Within LAK on r2SCAN geometries, a Zn atom (bonded to 4 O; 3.95 Å from the defect) at an O vacancy (charge 0; the missing O was bonded to 2 In, 1 Ga and 1 Zn; nearest metals Ga at 1.5 Å, Zn at 1.8 Å, In at 2.0 Å, In at 2.5 Å and Zn at 3.3 Å) in a-InGaZnO4 model prepared by cooling at 3 K/ps (remark: such values missed their lab check; a learned potential made the glass) is found to have a quadrupole coupling C_Q of ⁶⁷Zn of -17.0 MHz.